| formula | space group | case | functional | remark | result |
|---|---|---|---|---|---|
| CaTi4O8 | R-3m | - | HSE06 | - | D(E) averaged from about 0.4 eV below to about 0.4 eV above EF 0.273 states/eV per atom |
| D022 Pd3In | - | point defect Bi_Pd (site 2 of 2), 1 in 24 | r²SCAN | - | D(E) averaged from about 0.4 eV below to about 0.4 eV above EF 0.411 states/eV per atom |
| Ca3EuBi2Sb4 | Cm | - | HSE06 | - | D(E) averaged from about 0.4 eV below to about 0.4 eV above EF 0.344 states/eV per atom; spin polarisation near the Fermi level 4.88 %; largest on-site spin moment 6.699 μB |
| HfFe4Al | F-43m | - | GGA-PBEsol | - | D(E) averaged from about 0.4 eV below to about 0.4 eV above EF 0.802 states/eV per atom; spin polarisation near the Fermi level 0.53 %; largest on-site spin moment 1.608 μB |
| Mn2FeGaN | P4/mmm | - | r²SCAN | - | D(E) averaged from about 0.4 eV below to about 0.4 eV above EF 0.777 states/eV per atom; spin polarisation near the Fermi level -24.26 %; largest on-site spin moment 2.730 μB |
| NbCo5Al4 | P4/mmm | - | vdW-DF3-opt2 | - | D(E) averaged from about 0.4 eV below to about 0.4 eV above EF 0.496 states/eV per atom |
| VMnFeCo | F-43m | neutral Co-on-V antisite, 32-atom cell | r²SCAN | doubtful | D(E) averaged from about 0.4 eV below to about 0.4 eV above EF 0.340 states/eV per atom; spin polarisation near the Fermi level 37.25 %; cell spin magnetic moment 43.91 μB; largest on-site spin moment 3.199 μB |
| Mg2Pd8Zn | Cmmm | - | r²SCAN | - | D(E) averaged from about 0.4 eV below to about 0.4 eV above EF 0.689 states/eV per atom |
| La8AsTe4S3 | R-3m | - | GGA-PBEsol | - | D(E) averaged from about 0.4 eV below to about 0.4 eV above EF 0.490 states/eV per atom |
| CuPS | Pnma | - | HSE06 | - | D(E) averaged from about 0.4 eV below to about 0.4 eV above EF 0.016 states/eV per atom |
| CoAlO4 | Cmmm | - | HSE06 | - | D(E) averaged from about 0.4 eV below to about 0.4 eV above EF 0.173 states/eV per atom; spin polarisation near the Fermi level -100 %; largest on-site spin moment 0.843 μB |
| Ca2Pt7ZnP3 | I-4m2 | point defect V_P^0 (4-fold site), 26-atom cell | HSE06 | - | D(E) averaged from about 0.4 eV below to about 0.4 eV above EF 0.240 states/eV per atom |
| Pd3Ag13 | Amm2 | point defect Au_Ag (site 4 of 7), 1 in 26 | BEEF-vdW | - | D(E) averaged from about 0.4 eV below to about 0.4 eV above EF 0.259 states/eV per atom |
| TaRuPtPd | Pmmm | point defect Ru_Ta^0, 32-atom cell | r²SCAN | - | D(E) averaged from about 0.4 eV below to about 0.4 eV above EF 0.782 states/eV per atom |
| MgZr2Al | P4/mmm | neutral Zr vacancy, 36-atom cell | r2SCAN+rVV10 | - | D(E) averaged from about 0.4 eV below to about 0.4 eV above EF 0.747 states/eV per atom |
| BaPdSn | P2_13 | - | HSE06 | - | D(E) averaged from about 0.4 eV below to about 0.4 eV above EF 0.268 states/eV per atom |